Simulation summary

crystal  space group  system  method  remark  ratio to the clean film's ballistic conductance (along the same crystal direction)
NbAs  I41md  free-standing 1.18 nm thick (001) film, 8 atomic layers, unlike faces with the top one Nb-terminated, with 8.3 F atoms/nm² adsorbed in an ordered layer on the top face, 300 K, current along the less conductive in-plane <100> axis  r2SCAN meta-GGA  not checked against measurements; for the clean film: magnetic here, unlike the bulk, perhaps spuriously  0.867